{"formula": "Mg4PtSi2", "sg": "R-3m", "case": "(11-20) facet, 8.8 Å film", "xc": "HSE", "remark": "doubtful: it includes the strain energy of another functional's geometry", "surface energy per unit area [J m-2]": 0.93}
{"formula": "TiVO4", "sg": "I4_1md", "case": "(100) facet, 9.7 Å film", "xc": "r²SCAN", "surface energy per unit area [J m-2]": 0.59}
{"formula": "ordered PbS0.2Te0.8", "sg": "C2/m", "case": "(010) facet, 6.7 Å film", "xc": "rev-vdW-DF2", "remark": "doubtful: it includes the strain energy of another functional's geometry", "surface energy per unit area [J m-2]": 0.58}
{"formula": "Ga3N2P", "sg": "Imm2", "case": "(100) facet, 5.1 Å film", "xc": "r²SCAN", "surface energy per unit area [J m-2]": 1.26}
{"formula": "CoPTe", "sg": "Pmn2_1", "case": "(100) facet, 7.2 Å film", "xc": "GGA-PBEsol", "surface energy per unit area [J m-2]": 1.19}
{"formula": "TaWMo", "sg": "I4mm", "case": "(110) facet, 13.5 Å film", "xc": "HSE", "remark": "doubtful: it includes the strain energy of another functional's geometry", "surface energy per unit area [J m-2]": 3.36}
{"formula": "RuSb", "sg": "Pnma", "case": "(010) facet, 9.5 Å film", "xc": "r²SCAN", "surface energy per unit area [J m-2]": 1.59}
{"formula": "Co2Ag2Cu", "sg": "C2/m", "case": "(001) surface, 5.5 Å film", "xc": "PET-OMat-S (machine-learned potential)", "surface energy per unit area [J m-2]": 1.16}
{"formula": "IrF3", "sg": "R-3c", "case": "(11-20) facet, 7.4 Å film", "xc": "r²SCAN", "surface energy per unit area [J m-2]": 1.41}
{"formula": "InAuAs2", "sg": "C2/m", "case": "(010) facet, 7.4 Å film", "xc": "GGA-PBEsol", "surface energy per unit area [J m-2]": 0.70}
{"formula": "Ta5Sn", "sg": "Cmmm", "case": "(010) surface, 20.5 Å film", "xc": "rev-vdW-DF2", "remark": "doubtful: it includes the strain energy of another functional's geometry", "surface energy per unit area [J m-2]": 3.18}
{"formula": "BaCa4Te5", "sg": "C2/m", "case": "(110) surface, 8.6 Å film", "xc": "r²SCAN", "surface energy per unit area [J m-2]": 0.70}